At the DFT-r2SCAN level, Sc2MgNi intermetallic in P4/mmm (remark: metallic, and in good metals electrons carry most of the heat) shows a B/G ratio of 2.04, a longitudinal speed of sound of 5.46 km/s, a shear sound velocity of 2.97 km/s, an average speed of sound of 3.32 km/s, a Debye temp. of 365 K and a glass limit of κ_lat of 0.87 W/(m·K).
According to DFT-r2SCAN, SrGeF in R-3m has a B/G ratio of 1.57, a longitudinal speed of sound of 4.83 km/s, a shear sound velocity of 2.83 km/s, an average speed of sound of 3.14 km/s, a Debye temp. of 340 K and a glass limit of κ_lat of 0.77 W/(m·K).
At the r2SCAN+rVV10 level, Bi2ZnSe4 in C2/m shows a B/G ratio of 2.40, a longitudinal speed of sound of 2.79 km/s, a shear sound velocity of 1.44 km/s, an average speed of sound of 1.62 km/s, a Debye temp. of 162 K and a glass limit of κ_lat of 0.36 W/(m·K).
According to r2SCAN+rVV10, Ba2BiFeS5 in Pnma has a B/G ratio of 1.73, a longitudinal speed of sound of 3.61 km/s, a shear sound velocity of 2.06 km/s, an average speed of sound of 2.29 km/s, a Debye temp. of 229 K and a glass limit of κ_lat of 0.49 W/(m·K).
According to r2SCAN+rVV10, the barium gold tin selenide BaAu2SnSe4 in C2221 has a B/G ratio of 2.49, a longitudinal speed of sound of 2.69 km/s, a shear sound velocity of 1.38 km/s, an average speed of sound of 1.54 km/s, a Debye temp. of 151 K and a glass limit of κ_lat of 0.33 W/(m·K).
At the r2SCAN+rVV10 level, C8H16N6S2 in C2/c shows a B/G ratio of 1.54, a longitudinal speed of sound of 3.66 km/s, a shear sound velocity of 2.16 km/s, an average speed of sound of 2.39 km/s, a Debye temp. of 341 K and a glass limit of κ_lat of 1.0 W/(m·K).
At the DFT-r2SCAN level, HfP2O7 in Pa-3 shows a B/G ratio of 2.59, a longitudinal speed of sound of 7.39 km/s, a shear sound velocity of 3.73 km/s, an average speed of sound of 4.18 km/s, a Debye temp. of 505 K and a glass limit of κ_lat of 1.4 W/(m·K).
At the DFT-r2SCAN level, Sc2Mg3Ag3 intermetallic in R3m (remark: metallic, and in good metals electrons carry most of the heat) shows a B/G ratio of 2.50, a longitudinal speed of sound of 4.53 km/s, a shear sound velocity of 2.31 km/s, an average speed of sound of 2.59 km/s, a Debye temp. of 286 K and a glass limit of κ_lat of 0.70 W/(m·K).
At the DFT-r2SCAN level, Hf5FeRh4 intermetallic in P4/mmm (remark: metallic, and in good metals electrons carry most of the heat) shows a B/G ratio of 3.80, a longitudinal speed of sound of 4.23 km/s, a shear sound velocity of 1.87 km/s, an average speed of sound of 2.11 km/s, a Debye temp. of 244 K and a glass limit of κ_lat of 0.67 W/(m·K).
According to DFT-r2SCAN, Zr2Co2Au intermetallic in P4/mbm (remark: metallic, and in good metals electrons carry most of the heat) has a B/G ratio of 2.21, a longitudinal speed of sound of 4.84 km/s, a shear sound velocity of 2.57 km/s, an average speed of sound of 2.87 km/s, a Debye temp. of 336 K and a glass limit of κ_lat of 0.86 W/(m·K).
According to DFT-r2SCAN, ZrTaFe intermetallic in Imma (remark: metallic, and in good metals electrons carry most of the heat) has a B/G ratio of 2.35, a longitudinal speed of sound of 4.72 km/s, a shear sound velocity of 2.46 km/s, an average speed of sound of 2.75 km/s, a Debye temp. of 316 K and a glass limit of κ_lat of 0.80 W/(m·K).
According to r2SCAN+U, ZnFeTi(PO4)3 in R3c has a B/G ratio of 2.56, a longitudinal speed of sound of 8.00 km/s, a shear sound velocity of 4.05 km/s, an average speed of sound of 4.54 km/s, a Debye temp. of 590 K and a glass limit of κ_lat of 1.7 W/(m·K).